First-principles data

According to r²SCAN, Ti4CN(1 0 0) in Cmmm, no. 65 (14.1 Å film) has a theoretical band gap of 0.00 eV.